Calculated properties

Within r2SCAN+rVV10 shifted to the HSE06 gap, AcIn₂RbBr₆ (R3) is found to have a RI (long-wavelength limit) of 1.95, a high-frequency dielectric constant of 3.79, a refractive index n (λ = 589 nm) of 2.03, a double refraction at long wavelengths of 0.023, an optical birefringence at 589 nm of 0.025 and an Abbe value of 16.
Pu₂AgRbCl₈ (P2/m) was studied in r2SCAN+rVV10 shifted to the HSE06 gap, where its RI (long-wavelength limit) equals 1.73, its high-frequency dielectric constant equals 2.98, its refractive index n (λ = 589 nm) equals 1.75, its double refraction at long wavelengths equals 0.095, its optical birefringence at 589 nm equals 0.106 and its Abbe value equals 40.
Hg₂F₅ (P-1) was studied in r2SCAN shifted to the HSE06 gap, where its RI (long-wavelength limit) equals 2.26, its high-frequency dielectric constant equals 5.10, its refractive index n (λ = 589 nm) equals 2.34, its double refraction at long wavelengths equals 0.806, its optical birefringence at 589 nm equals 1.812 and its direct absorption edge (α = 1 μm⁻¹) equals 1.68 eV.
Within r2SCAN+U shifted to the HSE06 gap, WLaSrBaO₆ (P-1) is found to have a RI (long-wavelength limit) of 2.19, a high-frequency dielectric constant of 4.79, a refractive index n (λ = 589 nm) of 2.02, a double refraction at long wavelengths of 0.050, an optical birefringence at 589 nm of 0.152 and a direct absorption edge (α = 1 μm⁻¹) of 1.60 eV.
C₉H₃DyO₆ (P4₃22) was studied in r2SCAN+rVV10 shifted to the HSE06 gap, where its RI (long-wavelength limit) equals 1.51, its high-frequency dielectric constant equals 2.28, its refractive index n (λ = 589 nm) equals 1.54, its double refraction at long wavelengths equals 0.083, its optical birefringence at 589 nm equals 0.094 and its Abbe value equals 22.
RbInO2 (R-3m) was studied in r2SCAN shifted to the HSE06 gap, where its RI (long-wavelength limit) equals 1.90, its high-frequency dielectric constant equals 3.60, its refractive index n (λ = 589 nm) equals 1.94, its double refraction at long wavelengths equals 0.069, its optical birefringence at 589 nm equals 0.075 and its Abbe value equals 30.
Within r2SCAN+rVV10 shifted to the HSE06 gap, nitrogen oxychloride (NOCl) (P2₁/c) is found to have a RI (long-wavelength limit) of 2.14, a high-frequency dielectric constant of 4.58, a refractive index n (λ = 589 nm) of 2.37, a double refraction at long wavelengths of 0.551, an optical birefringence at 589 nm of 0.713 and an Abbe value of 5.7.
Ga₂Sr₃N₄ (Pnna) was studied in r2SCAN shifted to the HSE06 gap, where its RI (long-wavelength limit) equals 2.30, its high-frequency dielectric constant equals 5.28, its refractive index n (λ = 589 nm) equals 2.42, its double refraction at long wavelengths equals 0.082, its optical birefringence at 589 nm equals 0.080 and its Abbe value equals 13.
Gd₅O₁₀Te₂I₃ (C2/m) was studied in r2SCAN shifted to the HSE06 gap, where its RI (long-wavelength limit) equals 2.16, its high-frequency dielectric constant equals 4.66, its refractive index n (λ = 589 nm) equals 2.24, its double refraction at long wavelengths equals 0.078, its optical birefringence at 589 nm equals 0.095 and its Abbe value equals 19.
SrCsP (P4/nmm) was studied in r2SCAN+rVV10 shifted to the HSE06 gap, where its RI (long-wavelength limit) equals 2.35, its high-frequency dielectric constant equals 5.52, its refractive index n (λ = 589 nm) equals 2.70, its double refraction at long wavelengths equals 0.025, its optical birefringence at 589 nm equals 0.011 and its direct absorption edge (α = 1 μm⁻¹) equals 2.17 eV.
K3AsO3S (R3c) was studied in r2SCAN shifted to the HSE06 gap, where its RI (long-wavelength limit) equals 1.68, its high-frequency dielectric constant equals 2.81, its refractive index n (λ = 589 nm) equals 1.70, its double refraction at long wavelengths equals 0.089, its optical birefringence at 589 nm equals 0.102 and its Abbe value equals 34.
Nb₁₀BaSiO₁₉ (P6₃) was studied in r2SCAN shifted to the HSE06 gap, where its RI (long-wavelength limit) equals 3.10, its high-frequency dielectric constant equals 9.63, its refractive index n (λ = 589 nm) equals 3.31, its double refraction at long wavelengths equals 0.323, its optical birefringence at 589 nm equals 0.475 and its direct absorption edge (α = 1 μm⁻¹) equals 1.21 eV.
alpha-NaFeO2-type BiKSe₂ was studied in r2SCAN shifted to the HSE06 gap + SOC, where its RI (long-wavelength limit) equals 3.14, its high-frequency dielectric constant equals 9.86, its refractive index n (λ = 589 nm) equals 3.70, its double refraction at long wavelengths equals 0.419, its optical birefringence at 589 nm equals 0.655 and its direct absorption edge (α = 1 μm⁻¹) equals 1.55 eV.
Within r2SCAN+rVV10 shifted to the HSE06 gap, PtSeO3 (C2/m) is found to have a RI (long-wavelength limit) of 2.22, a high-frequency dielectric constant of 4.94, a refractive index n (λ = 589 nm) of 2.32, a double refraction at long wavelengths of 0.226, an optical birefringence at 589 nm of 0.288 and a direct absorption edge (α = 1 μm⁻¹) of 2.89 eV.
C₁₇H₂₀Br₂O (P2₁) was studied in r2SCAN+rVV10 shifted to the HSE06 gap, where its RI (long-wavelength limit) equals 1.73, its high-frequency dielectric constant equals 2.99, its refractive index n (λ = 589 nm) equals 1.76, its double refraction at long wavelengths equals 0.140, its optical birefringence at 589 nm equals 0.157 and its Abbe value equals 32.
AgNb₄O₁₃As (Cmcm) was studied in r2SCAN shifted to the HSE06 gap, where its RI (long-wavelength limit) equals 2.06, its high-frequency dielectric constant equals 4.23, its refractive index n (λ = 589 nm) equals 2.12, its double refraction at long wavelengths equals 0.159, its optical birefringence at 589 nm equals 0.179 and its Abbe value equals 23.